Simulation summary

Q: What does TASK give for the Si-for-C substitution in the near-interface region of the SiO₂/4H-SiC(112̄0) stack (site coordinated to 4 Si in the 4H-SiC layer, at a distance of 6.8 Å from interface 2) (remark: one site in one model; the same calculation in HSE06 missed its lab check)?
A: The thermodynamic transition level ε(+1/0) relative to the 4H-SiC valence band maximum is 0.04 eV.